Simulation summary

At the hybrid DFT (HSE06) level, a Ta-on-Zr substitution (site 4 of 4) in triclinic Zr4Sr4O11 (space group P1, #1) (1 out of 8) (remark: doubtful) shows a cell spin magnetic moment of 0.000 Bohr magnetons and a maximum local spin moment of 0.000 Bohr magnetons.